First-principles data

r²SCAN predicts that a CaZnSi₂O₆ clinopyroxene(11-1) slab (Si termination above 2 O) has a surface energy of 1.11 J/m2.

r²SCAN gives a Ba₅Ag₂(100) slab [C2/c] (Ba termination above Ag) a surface energy of 0.36 J/m2.

r²SCAN gives the (102) surface of SrHfPt [P4/nmm] (ending in Hf over Pt) a surface energy of 1.08 J/m2.

r²SCAN gives the (01-12) surface of BaCa2Mg9 [R-3m] (ending in 3 Mg over Ca) a surface energy of 0.72 J/m2.

r²SCAN gives the (100) surface of Hf4TiC5 [I4/m] (ending in half a plane of TiC over HfC) a surface energy of 2.53 J/m2.

r²SCAN gives a monostrontium ruthenate(001) slab [P2₁/m] (O termination above RuO) a surface energy of 1.16 J/m2.

r²SCAN predicts that a TaGa₂(001) slab [Cmcm] (TaGa₂ termination above TaGa₂) has a surface energy of 1.90 J/m2.

r²SCAN predicts that the (10-10) surface of SrPdAs [P63/mmc] (ending in half a plane of Sr over PdAs) has a surface energy of 1.19 J/m2.

r²SCAN gives the (11-26) surface of rhombohedral Cr2Se3 [R-3] (ending in 3 Se over Cr) a surface energy of 0.62 J/m2.

r²SCAN predicts that a nickel cyanamide(10-10) slab [P6₃/mmc] (CN₂ termination above 2 Ni) has a surface energy of 0.69 J/m2.

r²SCAN gives a (010)-oriented surface of SnO(SO₄) [C2/c] (2 O termination above S, 2 O, O and 2 Sn) a surface energy of 1.01 J/m2.

r²SCAN gives the (001) surface of Zr5TaN6 [C2/m] (ending in half a plane of Zr over 3 N) a surface energy of 2.62 J/m2.